lead(IV) sulfide (PbS$_{2}$) (I4/mcm) was studied in rev-vdW-DF2, where its magnetic moment per atom equals 0.0 Bohr magnetons per atom.